rev-vdW-DF2 run on CH3OH on W(110) finished: shortest interfacial O–W bond, adsorbate O to surface W = 2.24 angstrom, longest carbon-hydrogen bond length in the adsorbate = 1.10 angstrom, C–O bond length in the adsorbate = 1.45 angstrom, O–H bond length in the adsorbate = 0.98 angstrom